compound; space group; system; theory; remark; net spin moment of the cell [μB]; largest spin moment on one atom [μB]
LuGaAl2O6; R3; neutral Al monovacancy (VAl) (site 2 of 2), calculated in a cell of 40 atoms; DFT (PBE); -; 3; 0.362
MnBi2Te4; -; Sn replacing Bi (SnBi) in a sheet, doped with 25% tin; PBEsol+U; doubtful: the moment doesn't fit the electron count, so bands are partly filled on this k-mesh; 9.774; 4.509
ordered W0.25Mo0.75S1.5Se0.5; Pm; Bi replacing S (BiS) (site 1 of 6), doped with 8.33% bismuth; HSE06 hybrid DFT; doubtful; 0.250; 0.122
Ba2BiSbO4Cl2; Amm2; neutral Cl monovacancy (VCl) (21-fold site), calculated in a cell of 30 atoms; PBEsol+D3; doubtful: the moment doesn't fit the electron count, so bands are partly filled on this k-mesh; 0.719; 0.080
ordered GaSe0.75S0.25; R3m; neutral Ga on the Se site (GaSe) (site 2 of 3), calculated in a cell of 32 atoms; PBE+D3(BJ); doubtful: the moment doesn't fit the electron count, so bands are partly filled on this k-mesh; 0.630; 0.093
ordered In0.5Al0.5Sb; Cm; Hf replacing In (HfIn) (site 1 of 2), doped with 25% hafnium; r2SCAN meta-GGA; doubtful: the moment doesn't fit the electron count, so bands are partly filled on this k-mesh; 0.875; 0.425
CaF2; I4/mmm; neutral Ca monovacancy (VCa), +1% biaxial strain in the (001) plane, 24-atom supercell; WC; -; 2; 0.130
AcCl3; P63/m; Sr replacing Ac (SrAc), doped with 25% strontium; WC; doubtful: the moment doesn't fit the electron count, so bands are partly filled on this k-mesh; 0.703; 0.077
Rb2O6IBr; R3m; N substituting for O (next to 1 I), 4.17% N; DFT (PBEsol); -; 1; 0.587
ordered Cd0.5Zn0.5Se; R3m; Au replacing Cd (AuCd), on 1 of 7 sublattice sites; DFT (PBEsol); doubtful; 0.000; 0.000
PbO; -; neutral Pb monovacancy (VPb) in a sheet, calculated in a cell of 36 atoms; DFT (PBE); -; 2; 0.121
GaAl3O6; R3; Sn substituting for Al (site 2 of 3), 8.33% Sn; PBE+D3(BJ); -; 0.926; 0.631
ordered ZrS1.5Se0.5; P3m1; Sb replacing S (SbS) (site 1 of 3), on 1 of 12 sublattice sites; HSE06 hybrid DFT; doubtful; 0.000; 0.000
ordered Al0.25In0.75N; P-43m; Fe replacing Al (FeAl), on 1 of 4 sublattice sites; DFT-LDA; -; 4.975; 3.824
Si4C3Ge; P63mc; neutral Si monovacancy (VSi) (site 1 of 2), calculated in a cell of 32 atoms; DFT (PBEsol); doubtful: the moment doesn't fit the electron count, so bands are partly filled on this k-mesh; 0.811; 0.195
L21 TaFe2Al; -; Au replacing Fe (AuFe), on 1 of 16 sublattice sites; revTPSS; doubtful: the moment doesn't fit the electron count, so bands are partly filled on this k-mesh; 2.087; 0.753